## Ra3MnPaS6 (R-3c)
r²SCAN+rVV10 results
average volume per atom: 27.6 Å³ per atom

## Au2Cu4Pd3 (C2/m, #12)
DFT (r2SCAN) results
average volume per atom: 14.0 Å³ per atom

## Ir4TiCa2Ge3 (P-4m2, #115), Mössbauer hyperfine parameters of 193Ir
DFT (r2SCAN) results
⟨δ⟩ relative to Ir metal: 0.49 mm/s

## La6CuSb2 (P-62m)
r²SCAN+rVV10 results
La 5d partial density of states at the Fermi level per eV per La atom: 0.86
La 4f partial density of states at the Fermi level per eV per La atom: 0.091
Cu 3d partial density of states at the Fermi level per eV per Cu atom: 0.11
Sb 5s partial density of states at the Fermi level per eV per Sb atom: 0.020
Sb 5p partial density of states at the Fermi level per eV per Sb atom: 0.14

## AgH2Cl4 (P-1, #2)
r²SCAN+rVV10 shifted to the HSE06 gap results
refractive index n at 4° from [100] (λ = 589 nm): 0.88
n(589 nm) at 4° from c: 1.73
n(589 nm, E nearly ⊥ ac): 1.79

## Gd2GeBr2 (P-3m1, #164)
r²SCAN+rVV10 results
computed smallest direct gap: 0.33 eV

## Zr4BiAs2P (P-6m2)
DFT (r2SCAN) results
reflectivity at 450 nm: 45 %
reflectivity at 550 nm: 51 %
reflectivity at 633 nm: 55 %
reflectivity at 650 nm: 56 %

## Pd5Sc3 (Cmmm, #65)
DFT (r2SCAN) results
ΔEf: -0.90 eV atom⁻¹

## LiSr2TcO6 (P21/c)
DFT (r2SCAN) results
average Bader volume per Li atom: 2.9 Å3
average Bader volume per Sr atom: 15.7 Å3
average Bader volume per Tc atom: 8.1 Å3
average Bader volume per O atom: 13.1 Å3

## RbPu3Br8 (Pm-3m)
r²SCAN+rVV10 results
computed E_gap with SO coupling: 0.00 eV

## AlCoSc (Pnma, #62)
DFT (r2SCAN) results
Sc 3d partial density of states at the Fermi level per eV per Sc atom: 0.81
Co 3d partial density of states at the Fermi level per eV per Co atom: 0.73
Al 3p partial density of states at the Fermi level per eV per Al atom: 0.44

## Sc2PdZn5 (Cmcm)
DFT (r2SCAN) results
reflectivity at 450 nm: 50 %
reflectivity at 550 nm: 58 %
reflectivity at 633 nm: 62 %
reflectivity at 650 nm: 64 %